Computed values

GdCoAgB2 [I-4m2]
functional: PET-OMat-S (machine-learned potential)
remark: without LO-TO splitting
highest Γ-point phonon frequency: 632 cm-1

2H-lead diiodide
functional: PBE+D3(BJ)
static dielectric constant: 16.6
lab value: static permittivity = 20.8 (at 0.5-1 MHz)

Ni6InAs [P4/mmm], +2.4% biaxial strain in the (100) plane
functional: GGA-PBEsol
remark: doubtful
near-Fermi-level density of states (DOS, window half-width ≈ 0.2 eV): 0.598 states/eV per atom

CaScBiTe2Se2 [P2/m]
functional: optB88-vdW
calculated min. direct gap: 0.967 eV

BC8 tin
functional: LDA (VWN)
remark: doubtful: it includes the strain energy of another functional's geometry
total energy with respect to the diamond structure: 60.67 meV atom⁻¹

GeSb2SeTe3 [R3m], -1.5% biaxial strain in the (0001) plane
functional: rVV10
atomic volume: 30.9 Å³/atom

WMoRu5Ir [Amm2]
functional: PET-OMat-S (machine-learned potential)
remark: without LO-TO splitting
highest Γ-point phonon frequency: 229 cm-1

GaP (gallium(III) phosphide) [R-3m], ε_biax = +1% in the (11-20) plane
functional: GGA-PBEsol
unit cell dimension c: 19.26 Å
density: 4.079 g/cm^3
mean distance to the closest neighbouring atom: 2.296 Å
shortest P–X distance (X in the first shell): 2.216 Å
longest center-to-vertex distance in the P coordination polyhedron: 2.388 Å
lattice strain perpendicular to the (11-20) planes: -0.470 %
lab value: unstrained GaP (cubic -43m, F-43m): density = 4130 kg/m³

NaLaHf2O6 [Amm2]
functional: MACE-MPA-0 (machine-learned potential)
remark: without LO-TO splitting
highest Γ-point phonon frequency: 786 cm-1

TaWSSe3 [P3m1]
functional: vdW-DF-cx
remark: doubtful: it includes the strain energy of another functional's geometry
formation energy from the elements: -0.82 eV atom⁻¹

Ga3TeSe2 [Cm], ε_biax = -3.6% in the (001) plane
functional: MACE-MPA-0+D3(BJ) (machine-learned potential)
E(ε) − E(0): 16.42 meV atom⁻¹
half-trace of the in-plane stress tensor (compression negative): -2.982 GPa

SnPbSSe [R3m]
functional: r²SCAN
remark: doubtful: the gap is so narrow that the bands may be inverted
directional harmonic mean hole mass ⟨1/mh*⟩⁻¹: 0.118 mₑ